First-principles data

monoclinic SnWO5 (space group Cm, no. 8), (001)-plane biaxial strain: +1.5% by r²SCAN → longest Sn bond length in the first coordination shell 2.148 Å, strain component in the direction normal to (001) -1.111 %